{"compound": "RhTi3V4S14", "space_group": "P1", "method": "DFT-r2SCAN", "incompressibility [GPa]": 53}
{"compound": "Cu3Au-type Ir3Ti", "method": "DFT-r2SCAN", "ΔEf [eV/atom]": -0.8}
{"compound": "tetragonal PtMn3", "space_group": "P-4m2", "system": "(001) surface", "method": "RPA, on RPBE's structures", "H adsorption energy (RPA) [eV]": -0.37}
{"compound": "Ti4VN5", "space_group": "Immm", "method": "DFT-r2SCAN", "magnetic moment [μB/atom]": 0.0}